Calculated properties

1. sinoite (Si2N2O): PBEsol K0 126 GPa
2. L21 MgNi2Sb: PBEsol K0 128 GPa
3. hexagonal La2O2S (P-3m1), at 8 GPa: PBEsol K0 143 GPa
4. tungsten zirconium titanium nitride (WZrTi2N2) (Amm2, #38): PET-OMAD-S (machine-learned potential) K0 222 GPa